| Crystal | Space group | System | Functional | Remark | Result |
|---|---|---|---|---|---|
| ordered RuAl0.75In2.25 | P1 | under biaxial strain of +2.4% in the (001) plane | SevenNet-l3i5 (machine-learned potential) | - | softest optical mode frequency at q = 0 (negative if unstable) 32.65 cm-1 |
| AgSr4As | P2/m | - | r²SCAN+D3(BJ) | - | softest optical mode frequency at q = 0 (negative if unstable) 39.56 cm-1 |
| LuBaO6I | P312 | under biaxial strain of +3% in the (0001) plane | DFT (PBEsol) | - | softest optical mode frequency at q = 0 (negative if unstable) 78.56 cm-1 |
| AlGa3AsSb3 | Pmm2 | under biaxial strain of -2.4% in the (100) plane | DFT (PBEsol) | - | softest optical mode frequency at q = 0 (negative if unstable) 46.65 cm-1 |
| CaAsH | P21/m | - | PBEsol+D3 | - | softest optical mode frequency at q = 0 (negative if unstable) 74.14 cm-1 |
| Ne | Pm-3n | - | r²SCAN+D3(BJ) | - | softest optical mode frequency at q = 0 (negative if unstable) 20.11 cm-1 |
| SrYIr4 | F-43m | - | DFT (PBEsol) | - | softest optical mode frequency at q = 0 (negative if unstable) 70.81 cm-1 |
| Na2ScInCl6 | R3 | - | PET-OMat-S (machine-learned potential) | - | softest optical mode frequency at q = 0 (negative if unstable) 43.77 cm-1 |
| PbSnSi2O8 | C2/m | - | PET-OMAD-S (machine-learned potential) | - | softest optical mode frequency at q = 0 (negative if unstable) 92.09 cm-1 |
| KTlPb2Cl6 | R3 | - | DFT (r2SCAN) | - | softest optical mode frequency at q = 0 (negative if unstable) 38.80 cm-1; ⟨ε_∞⟩ 3.514; directionally averaged long-wavelength refractive index 1.875; n_e − n_o -0.029 |
| Cs3At2IBr3Cl3 | Cm | - | DFT (r2SCAN) | - | softest optical mode frequency at q = 0 (negative if unstable) 30.12 cm-1; ⟨ε_∞⟩ 3.376; directionally averaged long-wavelength refractive index 1.837 |
| hexagonal FeInO3 | P63/mmc | under 12 GPa | DFT (r2SCAN) | not the ground state | softest optical mode frequency at q = 0 (negative if unstable) 80.46 cm-1 |